DFT results

Within MACE-MPA-0 (machine-learned potential), LiNbSe3 (R-3c) is found to have a formation energy of -0.7 eV atom⁻¹.